Computed values

formula & space group & method & result \\
\hline
RbFe2Se3 & Cmcm & r²SCAN+rVV10 & √⟨u²⟩ per Cartesian component for Rb at 298 K 0.166 angstrom; √⟨u²⟩ per Cartesian component for Fe at 298 K 0.117 angstrom; √⟨u²⟩ per Cartesian component for Se at 298 K 0.134 angstrom \\
RbLiCrO$_4$ & P31c & DFT-r2SCAN & √⟨u²⟩ per Cartesian component for Rb at 298 K 0.145 angstrom; √⟨u²⟩ per Cartesian component for Li at 298 K 0.136 angstrom; √⟨u²⟩ per Cartesian component for Cr at 298 K 0.109 angstrom; √⟨u²⟩ per Cartesian component for O at 298 K 0.158 angstrom \\
ZrFeP & Pnma & DFT-r2SCAN & √⟨u²⟩ per Cartesian component for Zr at 298 K 0.059 angstrom; √⟨u²⟩ per Cartesian component for Fe at 298 K 0.074 angstrom; √⟨u²⟩ per Cartesian component for P at 298 K 0.066 angstrom \\
KReF$_8$ & P4/nmm & DFT-r2SCAN & √⟨u²⟩ per Cartesian component for K at 298 K 0.181 angstrom; √⟨u²⟩ per Cartesian component for Re at 298 K 0.125 angstrom; √⟨u²⟩ per Cartesian component for F at 298 K 0.188 angstrom \\
FeCrO$_3$ & R$\bar{3}$ & r²SCAN+U & √⟨u²⟩ per Cartesian component for Fe at 298 K 0.062 angstrom; √⟨u²⟩ per Cartesian component for Cr at 298 K 0.054 angstrom; √⟨u²⟩ per Cartesian component for O at 298 K 0.066 angstrom \\
Cu2Sb-type MnAlGe & P4/nmm & DFT-r2SCAN & √⟨u²⟩ per Cartesian component for Mn at 298 K 0.069 angstrom; √⟨u²⟩ per Cartesian component for Al at 298 K 0.081 angstrom; √⟨u²⟩ per Cartesian component for Ge at 298 K 0.072 angstrom \\
Sr$_2$Ca$_2$Sb$_2$O & I4/mmm & r²SCAN+rVV10 & √⟨u²⟩ per Cartesian component for Sr at 298 K 0.100 angstrom; √⟨u²⟩ per Cartesian component for Ca at 298 K 0.090 angstrom; √⟨u²⟩ per Cartesian component for Sb at 298 K 0.088 angstrom; √⟨u²⟩ per Cartesian component for O at 298 K 0.101 angstrom \\
BaGdAgS$_3$ & Cmcm & r²SCAN+rVV10 & √⟨u²⟩ per Cartesian component for Ag at 298 K 0.111 angstrom; √⟨u²⟩ per Cartesian component for Ba at 298 K 0.110 angstrom; √⟨u²⟩ per Cartesian component for Gd at 298 K 0.086 angstrom; √⟨u²⟩ per Cartesian component for S at 298 K 0.094 angstrom \\